DFT results

DD-r2SCAN + one-dimensional multiphonon theory with HSE06 coupling predicts that vanadium substituting for Y in cubic Y2O3 (Ia-3, No. 206) (Y site, CN = 6 (O), d_avg = 2.28 Å, M = 2 μB (q = 0), 3 μB (q = -1)) (remark: such values missed their lab check badly, and real capture can be far faster) has a direct multiphonon capture cross-section at 300 K (electron capture at charge 0) of 1.7e-16 cm². HSE06 + one-dimensional multiphonon theory predicts that Ca on Ga's site next to a vacancy of Ga in β-Ga2O3 (C2/m) (on the Ga site with 4 O neighbours at a mean 1.84 Å and the Ga site with 6 O neighbours at a mean 2.00 Å, net spin 0 μB at charge -2 and 1 μB at charge -3, in a metastable form at charge -2) (remark: one charge is never the lowest (negative U); may be a broken-symmetry spin state; the pair isn't bound at some charges; an unsure charge correction; the carrier's state changes on the way, so the curve is extrapolated; the carrier changes its orbital on the way; from an extrapolated curve; such values missed their lab check badly, and real capture can be far faster) has a direct multiphonon capture cross-section at 300 K (electron capture at charge -2) of 2.5e-21 cm², a direct multiphonon capture cross-section at 150 K (electron capture at charge -2) of 5.7e-23 cm², a direct multiphonon capture cross-section at 450 K (electron capture at charge -2) of 2.5e-20 cm², a direct multiphonon capture coefficient at 300 K (electron capture at charge -2) of 5.5e-14 cm³/s and an activation energy of the capture cross-section near 300 K (electron capture at charge -2) of 0.15 eV. HSE06 + one-dimensional multiphonon theory predicts that an interstitial H atom adjacent to the O self-interstitial (H_i–O_i) in m-HfO2 (spin state with total moment 1 μB for defect charge -2 and 0 μB for defect charge -3, metastable form of the defect at charge -3) (remark: one charge is never the lowest (negative U); the pair isn't bound at some charges; the carrier moves to other atoms on the way, and a lower barrier may exist; one vibration describes it poorly; the host also self-traps holes; other routes probably dominate; such values missed their lab check badly, and real capture can be far faster) has a direct multiphonon capture cross-section at 300 K (hole capture at charge -3) of 1.9e-17 cm², a direct multiphonon capture cross-section at 150 K (hole capture at charge -3) of 1.4e-17 cm², a direct multiphonon capture cross-section at 450 K (hole capture at charge -3) of 3.7e-17 cm², a direct multiphonon capture coefficient at 300 K (hole capture at charge -3) of 1.2e-10 cm³/s and an activation energy of the capture cross-section near 300 K (hole capture at charge -3) of 0.03 eV. r2SCAN + one-dimensional multiphonon theory with HSE06 coupling gives vanadium substituting for Si adjacent to a C vacancy defect in 4H-SiC (hh configuration (C at an h site, Si at an h site), magnetic moment 2 μB in charge state +1 and 1 μB in charge state 0) (remark: the spin is unsure; from an extrapolated curve; other routes probably dominate; such values missed their lab check badly, and real capture can be far faster) a direct multiphonon capture cross-section at 300 K (electron capture at charge +1) of 5.1e-20 cm². HSE06 + one-dimensional multiphonon theory gives N on O's site next to interstitial H in InGaZnO4 (P2/m) (with its cations ordered, on the O site with 2 Ga + 2 Zn neighbours at a mean 2.03 Å, net spin 1 μB at charge +1 and 0 μB at charge 0, in a metastable form at charge +1) (remark: one charge is never the lowest (negative U); the pair isn't bound at some charges; such values missed their lab check badly, and real capture can be far faster) a direct multiphonon capture cross-section at 300 K (hole capture at charge 0) of 1.2e-15 cm², a direct multiphonon capture cross-section at 150 K (hole capture at charge 0) of 8.2e-16 cm², a direct multiphonon capture cross-section at 450 K (hole capture at charge 0) of 1.6e-15 cm², a direct multiphonon capture coefficient at 300 K (hole capture at charge 0) of 9.9e-09 cm³/s and an activation energy of the capture cross-section near 300 K (hole capture at charge 0) of 0.02 eV. DD-r2SCAN + one-dimensional multiphonon theory with HSE06 coupling gives Sn substituting for Al (Sn_Al) in corundum (Al2O3) (net spin moment: 1 μB for charge 0, 0 μB for charge -1) (remark: one charge is never the lowest (negative U); such values missed their lab check badly, and real capture can be far faster) a direct multiphonon capture cross-section at 300 K (electron capture at charge 0) of 3.8e-17 cm². HSE06 + one-dimensional multiphonon theory predicts that substitutional Sn adjacent to an interstitial C atom (Sn_Si–C_i) in c-Si (net spin moment: 0 μB for charge 0, 1 μB for charge -1) (remark: such values missed their lab check badly, and real capture can be far faster) has a direct multiphonon capture cross-section at 300 K (electron capture at charge 0) of 3.4e-14 cm², a direct multiphonon capture cross-section at 150 K (electron capture at charge 0) of 6.2e-14 cm², a direct multiphonon capture cross-section at 450 K (electron capture at charge 0) of 2.3e-14 cm², a direct multiphonon capture coefficient at 300 K (electron capture at charge 0) of 7e-07 cm³/s and an activation energy of the capture cross-section near 300 K (electron capture at charge 0) of -0.02 eV. r2SCAN + one-dimensional multiphonon theory with HSE06 coupling gives Ca substituting for Al adjacent to an interstitial H atom (Ca_Al–H_i) in wurtzite AlN (P63mc, No. 186) (net spin moment: 1 μB for charge +1, 0 μB for charge 0) (remark: such values missed their lab check badly, and real capture can be far faster) a direct multiphonon capture cross-section at 300 K (hole capture at charge 0) of 4.6e-16 cm². r2SCAN + one-dimensional multiphonon theory with HSE06 coupling gives P substituting for N adjacent to a Ga vacancy defect (P_N–v_Ga) in wurtzite GaN (net spin moment: 0 μB for charge -1, 1 μB for charge -2) (remark: the same atoms are lower as another defect; such values missed their lab check badly, and real capture can be far faster) a direct multiphonon capture cross-section at 300 K (electron capture at charge -1) of 2.6e-19 cm². HISS + one-dimensional multiphonon theory with HSE06 coupling predicts that a vacancy of O next to a vacancy of Zn in wurtzite ZnO (P63mc) (net spin 1 μB at charge +1 and 0 μB at charge 0) (remark: near or past the s-wave limit, so it only shows fast capture; such values missed their lab check badly, and real capture can be far faster) has a direct multiphonon capture cross-section at 300 K (hole capture at charge 0) of 7.7e-14 cm².